DFT results

AlGaN2(11-20) (space group P3m1), 9.4 Å film / PBE+D3 / ionization potential (IP): 5.80 eV
InScYN3, (010) thin film, about 7 Å thick (on the ordered crystal's own axes) / PBE / ionization potential (IP): 3.89 eV